DFT results

| Compound | Case | Functional | Bond length from Zr to the ligand's sulfuryl O [Å] | Shortest bond length from Zr to hydroxide [Å] | Longest bond length from Zr to hydroxide [Å] | Shortest bond length from Zr to water [Å] | Longest bond length from Zr to water [Å] |
|---|---|---|---|---|---|---|---|
| [Zr(CH3O3S)(OH)3(H2O)2] in water | distorted octahedral, singlet, ligand bound by 1 sulfuryl O; ligand, in any protonation state: methanesulfonate | B3LYP-D4/C-PCM with no outer waters | 2.215 | 1.978 | 1.994 | 2.329 | 2.362 |